When cesium silver yttrium chloride (CsAg<sub>2</sub>YCl<sub>6</sub>) (space group R-3) is calculated with rVV10, the E<sub>f</sub> is -1.67 eV/atom. When GeI<sub>2</sub>SiTe<sub>2</sub> (space group P-1) is calculated with rVV10 (remark: doubtful: it relaxed to a cell whose proportions differ from the given one's by over 8%), the E<sub>f</sub> is -0.28 eV/atom. We ran vdW-DF3-opt2 on Al<sub>5</sub>AsP<sub>4</sub> (space group Imm2) (remark: doubtful: it includes the strain energy of another functional's geometry) and found that its E<sub>f</sub> is -0.62 eV/atom. We ran LDA on Cd<sub>5</sub>Se<sub>3</sub>Te<sub>2</sub> (space group R3m) (remark: doubtful: it includes the strain energy of another functional's geometry) and found that its E<sub>f</sub> is -0.44 eV/atom. When Au<sub>2</sub>BiCs<sub>4</sub>P (space group Amm2) is calculated with r²SCAN, the E<sub>f</sub> is -0.57 eV/atom. We ran HSE06 on beta-AlCuO<sub>2</sub> and found that its E<sub>f</sub> is -2.04 eV/atom. When the La-Pd-Ag compound LaPd<sub>2</sub>Ag<sub>3</sub> (space group P6/mmm) is calculated with r²SCAN, the E<sub>f</sub> is -0.42 eV/atom. When the Y-Sc-Pt compound YScPt (space group P4/nmm) is calculated with r²SCAN, the E<sub>f</sub> is -0.99 eV/atom. We ran PBEsol on Ge<sub>2</sub>N<sub>8</sub>Si<sub>3</sub>Sn (space group Pm) (remark: doubtful: two programs disagree under PBEsol) and found that its E<sub>f</sub> is -0.54 eV/atom. When GeHfO<sub>4</sub> (space group Pmn2<sub>1</sub>) is calculated with rMS-RPBEl (remark: doubtful: it includes the strain energy of another functional's geometry), the E<sub>f</sub> is -2.36 eV/atom. We ran HSE06 on AcNaSe<sub>3</sub>Sr<sub>2</sub>Te (space group Pm) and found that its E<sub>f</sub> is -2.00 eV/atom. We ran PBEsol on Pb<sub>6</sub>SSe<sub>3</sub>Te<sub>2</sub> (space group C2/m) and found that its E<sub>f</sub> is -0.47 eV/atom. We ran HSE06 on manganese mercury selenide (MnHgSe<sub>2</sub>) (space group R-3m) and found that its E<sub>f</sub> is -0.39 eV/atom. We ran HSE06 on Rb2AgF5 (space group P4/mmm) and found that its E<sub>f</sub> is -1.96 eV/atom. We ran r²SCAN on the Ta-W compound TaW<sub>5</sub> (space group P-3m1) and found that its E<sub>f</sub> is -0.07 eV/atom. When BaBiCaO<sub>6</sub>P (space group R3) is calculated with MACE-MPA-0+D3(BJ) (machine-learned potential), the E<sub>f</sub> is -2.32 eV/atom. When Ge<sub>2</sub>Si<sub>2</sub>Sn (space group R3m) is calculated with vdW-DF3-opt1 (remark: doubtful: it includes the strain energy of another functional's geometry), the E<sub>f</sub> is 0.10 eV/atom. When the Zr-Pt-Ni-Ga compound Zr<sub>3</sub>Pt<sub>2</sub>NiGa<sub>3</sub> (space group P-62m) is calculated with PBEsol, the E<sub>f</sub> is -0.91 eV/atom. We ran r²SCAN on lanthanum yttrium molybdenum nitride (LaYMo<sub>2</sub>N<sub>6</sub>) (space group Pm) and found that its E<sub>f</sub> is -1.07 eV/atom. When indium titanium fluoride (In<sub>2</sub>TiF<sub>6</sub>) (space group C2/m) is calculated with r²SCAN (remark: doubtful: it includes the strain energy of another functional's geometry), the E<sub>f</sub> is -2.90 eV/atom. We ran PBEsol on BeHgSn2As4 (space group I-4) and found that its E<sub>f</sub> is -0.06 eV/atom. When rubidium sodium lithium sulfide (RbNaLi<sub>2</sub>S<sub>2</sub>) (space group P4mm) is calculated with HSE06 (remark: doubtful: it includes the strain energy of another functional's geometry), the E<sub>f</sub> is -1.27 eV/atom. When In<sub>4</sub>S<sub>3</sub>Se<sub>3</sub> (space group Cm) is calculated with PET-MAD-S 1.6+D3(BJ) (machine-learned potential), the E<sub>f</sub> is -0.75 eV/atom. We ran LDA on scandium indium gallium nitride (Sc<sub>2</sub>InGaN<sub>4</sub>) (space group C2/m) (remark: doubtful: it includes the strain energy of another functional's geometry) and found that its E<sub>f</sub> is -1.41 eV/atom. When gold copper vanadium selenide (AuCu<sub>2</sub>VSe<sub>4</sub>) (space group P-42m) is calculated with r2SCAN+SOC, the E<sub>f</sub> is -0.48 eV/atom. When Cd<sub>3</sub>MgSe<sub>2</sub>Te<sub>2</sub> (space group Amm2) is calculated with PET-MAD-S 1.6 (machine-learned potential), the E<sub>f</sub> is -0.81 eV/atom. We ran PBEsol on As<sub>3</sub>Ga<sub>2</sub>In<sub>2</sub>N (space group Cm) and found that its E<sub>f</sub> is -0.14 eV/atom. When Sn3SeS5 (space group P3m1) is calculated with rVV10, the E<sub>f</sub> is -0.46 eV/atom. We ran r²SCAN on CKP (space group Cc) and found that its E<sub>f</sub> is 0.43 eV/atom. We ran SCAN on indium aluminum arsenide (In<sub>4</sub>AlAs<sub>5</sub>) (space group I-4) (remark: doubtful: it includes the strain energy of another functional's geometry) and found that its E<sub>f</sub> is -0.39 eV/atom. When NOSb (space group P3<sub>2</sub>) is calculated with HSE06 (remark: doubtful: it includes the strain energy of another functional's geometry), the E<sub>f</sub> is 0.01 eV/atom. When MgCd3Pd6Si2 (space group R3m) is calculated with PBEsol, the E<sub>f</sub> is -0.55 eV/atom.